First-principles data

* orthorhombic MnFe₂Ni₃ (Pmmm), +0.75% biaxial strain in the (100) plane: PBEsol longest Mn bond length in the first coordination shell 2.493 Å, strain component in the direction normal to (100) -0.302 %
* MnPtNi2 (Pmm2), -2% biaxial strain in the (001) plane: PBEsol longest Mn bond length in the first coordination shell 2.657 Å, strain component in the direction normal to (001) 1.785 %
* MnFeCoPd (Amm2), +3% biaxial strain in the (001) plane: PBE longest Mn bond length in the first coordination shell 3.244 Å, strain component in the direction normal to (001) -2.453 %
* CdMnTe2 (Cmmm): PBE longest Mn bond length in the first coordination shell 2.991 Å
* orthorhombic CaMnSnO₄ (Imma), +2% uniaxial strain along [100]: PBE longest Mn bond length in the first coordination shell 2.303 Å, mean transverse normal strain -0.679 %
* orthorhombic MnOF (Pnma): rev-vdW-DF2 longest Mn bond length in the first coordination shell 2.104 Å
* orthorhombic MnCoPdNi (Pmmm): PBE longest Mn bond length in the first coordination shell 2.628 Å
* orthorhombic Mn₂Fe₂PtNi₃ (Amm2): PBEsol longest Mn bond length in the first coordination shell 2.655 Å
* MnFePd3Ni3 (Amm2), -0.75% uniaxial strain along [010]: PBE longest Mn bond length in the first coordination shell 2.705 Å, mean transverse normal strain 0.279 %
* monoclinic ordered MnS₀.₅Te₀.₅ (P2₁/m), -2.4% uniaxial strain along [001]: PBE longest Mn bond length in the first coordination shell 2.874 Å, mean transverse normal strain 0.637 %
* orthorhombic MnCoFe₆ (Pmm2), at 12 GPa: PBEsol longest Mn bond length in the first coordination shell 2.422 Å, volumetric strain -3.420 %
* orthorhombic BeVMn (Ama2), +0.5% biaxial strain in the (001) plane: PBEsol longest Mn bond length in the first coordination shell 2.668 Å, strain component in the direction normal to (001) -0.365 %
* orthorhombic MnSiN₂ (Pna2₁), +2.4% biaxial strain in the (001) plane: PBEsol longest Mn bond length in the first coordination shell 2.107 Å, strain component in the direction normal to (001) -1.853 %
* orthorhombic MnCo₂Ni (Pmma): PBE longest Mn bond length in the first coordination shell 2.535 Å
* Mn2FeCo (Pmm2): PBE (remark: doubtful) longest Mn bond length in the first coordination shell 2.516 Å
* MnGe3S2Se2 (Imm2), -1.5% biaxial strain in the (001) plane: PBE longest Mn bond length in the first coordination shell 2.839 Å, strain component in the direction normal to (001) 0.478 %